Computed values

Compound & Space group & Method & Formation energy [eV/atom] \\
\hline
triclinic NaMgAl₃N₄ & P-1 & HSE06 & -1.15 \\
monoclinic Cu₅In₂Al₃O₁₀ & C2/m & HSE06 & -1.75 \\
PtTi14As7Te14 & R-3 & r2SCAN & -0.88 \\
cubic GaAl₃O₆ & Ia-3 & r2SCAN & -2.95 \\